Simulation summary

bare TiN(100), reaction Ru(EtCp)(NC4H4) → C11H12NRu* + H* (by C-H scission, on the surface's metal atoms; Ru(EtCp)(NC4H4) = (ethylcyclopentadienyl)(pyrrolyl)ruthenium) at a full inhibitor layer of butanethiol (bound by BuSH → C4H9S* + ½ H2; 5.6 per nm²), 1.78 nm² cell, gas at 10 Pa
functional: transition-state theory on r²SCAN+rVV10
remark: not checked against measurements; a structure isn't fully relaxed; from a constrained structure, not a true saddle; the inhibitors move aside, over an unknown barrier; the reference layer relaxed to a lower form; with estimated vibrations
log10 of the reaction probability at 250 °C: -61.0

amorphous HfO2 with 6.7 OH per nm², reaction O-H* + GaCl3 → O-GaCl2* + HCl, 1.19 nm² cell, gas at 10 Pa
functional: transition-state theory on HSE06-D3(BJ)//r²SCAN+rVV10
remark: r2SCAN+rVV10 missed its lab check on sticking probabilities; a lower path may exist; an upper limit; one patch of a glass that a learned potential made; the products lie above the transition state; the saddle covers only an earlier part of the step; with estimated vibrations
log10 of the reaction probability at 250 °C: 0.0

amorphous MoO₃ with 4.1 × 10¹⁴ OH/cm² (model of Mo native oxide), reaction O-H* + MoO2Cl2 → O-MoO2Cl* + HCl at a full inhibitor layer of pyridine (bound by pyridine → C5H4N* + H*; 2.0 per nm²), less one molecule per cell,, 1.46 nm² supercell, gas pressure 10 Pa
functional: transition-state theory on rev-vdW-DF2//r²SCAN+rVV10
remark: not checked against measurements; a lower path may exist; from a constrained structure, not a true saddle; one patch of a glass that a learned potential made; the constraint may raise the top; with estimated vibrations
log10 of the reaction probability at 400 °C: -5.8

clean (110) facet of Mo, reaction MoO2Cl2 → MoO2Cl* + Cl* at a full inhibitor layer of iodoethane (bound by EtI → C2H5* + I*; 2.6 per nm²), less one molecule per cell,, 1.54 nm² supercell, gas pressure 10 Pa
functional: transition-state theory on optB88-vdW//r²SCAN+rVV10
remark: not checked against measurements; an upper limit; the inhibitors move aside, over an unknown barrier; with estimated vibrations
log10 of the reaction probability at 400 °C: 0.0

bare TaN(100) (cubic, distorted), reaction MoO2Cl2 → MoO2Cl* + Cl* at a full inhibitor layer of bis(dimethylamino)dimethylsilane (bound by SiMe2(NMe2)2 → SiC4H12N* + C2H6N*; 1.3 per nm²), less one molecule per cell,, 1.54 nm² supercell, gas pressure 10 Pa
functional: transition-state theory on r²SCAN+rVV10
remark: not checked against measurements; its electronic state is in doubt; the ideal slab's distortion is peculiar to this cell; with estimated vibrations
log10 of the reaction probability at 400 °C: 0.0

a-Si₃N₄ with 4.3 NH₂/nm² and 4.3 NH/nm², reaction [C5H7O2]* + Ru(PhEt)(Et-chd) → [C5H7O2]Ru(PhEt)* + Et-chd (Ru(PhEt)(Et-chd) = (1-ethyl-1,4-cyclohexadiene)(ethylbenzene)ruthenium) at a full inhibitor layer of acetylacetone (enol) (bound by Hacac + NH2* → C5H7O2* + NH3; 3.4 per nm²), 1.16 nm² supercell, gas pressure 10 Pa
functional: transition-state theory on optB88-vdW//r²SCAN+rVV10
remark: not checked against measurements; from a constrained structure, not a true saddle; its edge-sharing tetrahedra may be unusually reactive; one patch of a glass that a learned potential made; the products lie above the transition state; the slab has a lower form; with estimated vibrations
log10 of the reaction probability at 250 °C: -19.0

Si(100)-(2×1), with one H on each dimer atom, carrying the product of Si-H* + MoO2Cl2 → Si-MoO2Cl* + HCl (with one of its O inserted into a bond of the surface), reaction MoOCl(μ-O)* + H2 → MoHO(μ-O)* + HCl, 1.18 nm² supercell, gas pressure 10 Pa
functional: transition-state theory on HSE06-D3(BJ)//r²SCAN+rVV10
remark: not checked against measurements; a barrierless path may exist; a lower path may exist; a spin crossing wasn't calculated; a structure isn't fully relaxed; the precursor's own reaction is doubtful
log10 of the reaction probability at 250 °C: -13.4

amorphous Al₂O₃ with 7.2 OH per 100 Å² of surface, reaction [C6H5FN]* + MoCl5 → Cl* + [C6H5FN]MoCl4 at a full inhibitor layer of FC6H4NH2 (bound by FC6H4NH2 + OH* → C6H5NF* + H2O; 3.6 per nm²), 1.11 nm² supercell, gas pressure 10 Pa
functional: transition-state theory on rev-vdW-DF2//r²SCAN+rVV10
remark: not checked against measurements; from a constrained structure, not a true saddle; one patch of a glass that a learned potential made; the constraint may raise the top; the slab has a lower form; with estimated vibrations
log10 of the reaction probability at 400 °C: -13.2